First-principles data

Q: What does PBE give for a (001)-oriented C11b niobium disilicide surface (4.1 Å slab)?
A: The mean density of states in a window of roughly ±0.2 eV centred on E_F is 0.742 states/eV per atom.

Q: What does vdW-DF-C09 give for the (10-10) surface of L11 NiCu (R-3m) (4.3 Å film)?
A: The mean density of states in a window of roughly ±0.2 eV centred on E_F is 1.369 states/eV per atom.

Q: What does r²SCAN give for the (100) surface of LaRhGe3 (I4mm) (6.6 Å film)?
A: The mean density of states in a window of roughly ±0.2 eV centred on E_F is 0.333 states/eV per atom.

Q: What does PBEsol give for a (100)-oriented MgSc₂Ga₂ surface (No. 127) (7.2 Å slab) (remark: doubtful)?
A: The mean density of states in a window of roughly ±0.2 eV centred on E_F is 0.986 states/eV per atom.

Task: estimate the PBE result for TaWSi₄ (No. 12).
Answer: mean density of states in a window of roughly ±0.2 eV centred on E_F 0.240 states/eV per atom

Task: estimate the PBE result for the (100) surface of YIr2Si2 (I4/mmm) (6.0 Å film) (remark: doubtful).
Answer: mean density of states in a window of roughly ±0.2 eV centred on E_F 0.485 states/eV per atom

Task: estimate the WC result for a (001) film of NiSi (about 8 Å thick).
Answer: mean density of states in a window of roughly ±0.2 eV centred on E_F 0.508 states/eV per atom

Task: estimate the revPBE result for the (001) facet of Fe₂As (diiron arsenide) (No. 129) (17.3 Å slab).
Answer: mean density of states in a window of roughly ±0.2 eV centred on E_F 0.914 states/eV per atom, electron spin polarization in an energy window around E_F -52.58 % and largest single-site spin moment (m_max) 2.471 μ_B